When the Ga_Si defect near the interface of SiO2 with the polar faces of GaN (5.9 Å into the amorphous SiO2 from interface 1, the Ga face, (0001), of GaN against SiO2, at a site bonded to 4 O) is calculated with DFT-r2SCAN (remark: one site in one model; the same calculation in HSE06 missed its lab check), the thermodynamic charge-state transition energy (0/-1) from the valence band top of GaN is 0.04 eV. We ran DFT-HSE06 on a Ga dangling bond (backed by three N) with added F near the interface of Si3N4 on the polar faces of GaN (0.6 Å into the GaN from interface 1, the Ga face, (0001), of GaN against Si3N4) (remark: one site in one model; a metastable level; the glass itself may hold the carrier; a lower structure may be missing; the passivant also bonds to other atoms; involves a charge at which the stack's own anions bond to each other; the carrier is trapped on other atoms nearby; this method missed its lab check) and found that its thermodynamic charge-state transition energy (+2/+1) from the valence band top of GaN is 0.75 eV and its thermodynamic charge-state transition energy (+2/0) from the valence band top of GaN is 0.69 eV. We ran HISS on V_Ga near the interface of Al2SiO5 with the (0001) face of GaN (3.5 Å into the GaN from interface 1, the Ga face, (0001), of GaN against Al2SiO5, at a site bonded to 4 N) (remark: one site in one model; the same calculation in HSE06 missed its lab check) and found that its thermodynamic charge-state transition energy (-2/-3) from the valence band top of GaN is 2.90 eV. We ran DFT-r2SCAN on V_Ga near the interface of Al2O3 with the (0001) face of GaN (0.8 Å into the GaN from interface 1, the Ga face, (0001), of GaN against Al2O3) (remark: one site in one model; a metastable level in HSE06; the defect moves or rebonds away from this site; includes a wider rearrangement of the stack; the same calculation in HSE06 missed its lab check) and found that its thermodynamic charge-state transition energy (+2/+1) from the valence band top of GaN is 1.44 eV. When V_Ga close to the coherent Al0.25Ga0.75N/GaN(0001) heterointerface, Al0.25Ga0.75N strained to GaN (3.5 Å into the Al0.25Ga0.75N from interface 2, the N face, (000-1), of GaN against Al0.25Ga0.75N, at a site bonded to 4 N) is calculated with DFT-HSE06 (remark: one site in one model; a metastable level; the defect moves or rebonds away from this site; includes a wider rearrangement of the stack; this method missed its lab check), the thermodynamic charge-state transition energy (+3/+2) from the valence band top of GaN is 0.95 eV, the trap depth below the GaN conduction band edge, +3/+2 transition is 2.26 eV, the thermodynamic charge-state transition energy (+3/+2) from the valence band top of Al0.25Ga0.75N is 1.20 eV and the trap depth below the Al0.25Ga0.75N conduction band edge, +3/+2 transition is 2.52 eV.